With RPBE on rescaled r2SCAN geometries, we obtain for an unsupported Ø 1.32 nm nanowire with [001] axial orientation, made of orthorhombic zirconium disilicide in Cmcm (30 atoms per repeat, as Zr10Si20) (remark: not checked against measurements) an excess energy over the bulk crystal (0 K) of 0.491 eV/atom and an excess energy per nominal surface area (0 K) of 1.53 J/m².

Calculations on Pca2₁ Hf$_{0.5}$Zr$_{0.5}$O$_{2}$ with La on 3.12% and P on 3.12% of the cation sites (stress-free, one quasi-random Hf15Zr15LaPO64 cell, single domain, axis 1 the long one and 3 along the polarization as counted from fluorite) with r2SCAN+rVV10 (remark: not checked against measurements) yield a piezoelectric constant d33 of -2.0 pm/V, a piezoelectric constant d31 of -3.3 pm/V, a piezoelectric constant d32 of -2.0 pm/V, a piezoelectric constant d15 of -1.9 pm/V, a piezoelectric constant d24 of 8.3 pm/V and a piezoelectric constant d33,f of a clamped film (along c) of -3.83 pm/V.